Calculated properties

the CsRbHOCl (010) surface (Cm) (6.5 Å thick film) was studied in r²SCAN, where its calculated direct band gap equals 3.228 eV. A (010) thin film of ordered Hg0.75Zn0.25S (ca. 8 Å thick, in the ordered crystal's own setting) was studied in r²SCAN, where its calculated direct band gap equals 1.308 eV. bismuth oxysulfide (Pnnm) was studied in HISS, where its calculated direct band gap equals 2.502 eV. Within r²SCAN, the (010) surface of Ga3AlBAs5 (Cm) (5.8 Å film) is found to have a calculated direct band gap of 0.656 eV. Within r²SCAN, CaZrV2O8 (I-4m2) is found to have a calculated direct band gap of 2.897 eV. LaBiO2Se (P21/m) was studied in HSE12s, where its calculated direct band gap equals 3.421 eV and its harmonic average of the effective mass of holes over crystal directions equals 0.909 m0. the ordered Ga0.5Al0.5As0.5Sb0.5 (11-20) surface (R3m) (6.3 Å thick film) was studied in HSE, where its calculated direct band gap equals 0.821 eV. ordered In0.4Ga0.4Al0.2As (I-4m2) was studied in HSE12s+SOC, where its calculated direct band gap equals 1.057 eV.